Calculated properties

* C14H8N2S2 (No. 14): r²SCAN+rVV10 mean Bader atomic volume of carbon 10.3 Å^3, mean Bader atomic volume of hydrogen 6.5 Å^3, mean Bader atomic volume of nitrogen 15.9 Å^3, mean Bader atomic volume of sulfur 23.8 Å^3
* KLi6IrO6 (No. 166): r2SCAN mean Bader atomic volume of potassium 17.4 Å^3, mean Bader atomic volume of lithium 2.9 Å^3, mean Bader atomic volume of iridium 11.7 Å^3, mean Bader atomic volume of oxygen 15.1 Å^3
* Bi4MnS7 (No. 12): r²SCAN+rVV10 mean Bader atomic volume of bismuth 22.0 Å^3, mean Bader atomic volume of manganese 12.0 Å^3, mean Bader atomic volume of sulfur 27.1 Å^3
* K2OsCdH6 (No. 164): r2SCAN mean Bader atomic volume of potassium 22.7 Å^3, mean Bader atomic volume of osmium 18.8 Å^3, mean Bader atomic volume of cadmium 25.1 Å^3, mean Bader atomic volume of hydrogen 10.7 Å^3
* C25H20N2O8 (No. 1): r²SCAN+rVV10 mean Bader atomic volume of carbon 9.5 Å^3, mean Bader atomic volume of hydrogen 6.4 Å^3, mean Bader atomic volume of oxygen 16.2 Å^3, mean Bader atomic volume of nitrogen 7.2 Å^3
* CsP3O8 (No. 147): r2SCAN mean Bader atomic volume of cesium 36.9 Å^3, mean Bader atomic volume of phosphorus 2.7 Å^3, mean Bader atomic volume of oxygen 14.5 Å^3
* CsBaF3 (C2/c): r2SCAN mean Bader atomic volume of cesium 38.5 Å^3, mean Bader atomic volume of barium 25.5 Å^3, mean Bader atomic volume of fluorine 19.6 Å^3
* Mn4GaGeC2 (No. 187): r2SCAN mean Bader atomic volume of manganese 9.5 Å^3, mean Bader atomic volume of gallium 16.7 Å^3, mean Bader atomic volume of germanium 16.5 Å^3, mean Bader atomic volume of carbon 9.5 Å^3